threefold-coordinated Ga atom with one dangling bond and three N neighbours, near the interface between Si₃N₄ and the polar faces of GaN, 0.6 Å inside GaN from interface 1, Si₃N₄/GaN on the (0001) Ga face / hybrid DFT (HSE06) (remark: one site in one model; this method failed its lab check on Si and SiC) / vertical charge transition level above the GaN VBM (charge +1 → 0): 3.64 eV / reorganization energy in the final charge state, q = +1 → 0: 1.08 eV / vertical charge transition level above the GaN VBM (charge 0 → +1): 1.43 eV / reorganization energy in the final charge state, q = 0 → +1: 1.13 eV / ΔQ = (Σ mi ΔR_i²)^½ between charge states +1 and 0: 4.0 amu^½ Å